Computed values

Compound	Symmetry	System	Functional	Volume [Å³/atom]
Cu4 In2 Sn1	R-3m	at 12 GPa	DFT-r2SCAN	15.5
Ge2 Si5	R3m	-	PET-OMat-S (machine-learned potential)	21.3
Au1 Co1 Cu1 Ni2	P4mm	-1.6% biaxial strain in the (001) plane	DFT-PBEsol	11.9
As1 Mo1 P1 Ta1	Imm2	+1.5% uniaxial strain along [100]	DFT-PBEsol	15.7